Simulation summary

formula & space group & system & theory & remark & energy of dissociatively adsorbed N$_{2}$ with adjacent fragments, using the r²SCAN functional [eV] \\
\hline
CoMn$_{3}$Si$_{4}$ (10$\bar{1}$1) & R3 & - & DFT-r2SCAN & on the MnSi side of (10−11), next to Mn and Si & -0.69 \\
Zn$_{2}$IrCe (010) & Cmcm & - & DFT-r2SCAN & on (010), next to Ce and Zn & -2.36 \\
La6Fe9Al5 & I4/mcm & (001) surface & DFT-r2SCAN & on (001), next to Al and La & -4.88 \\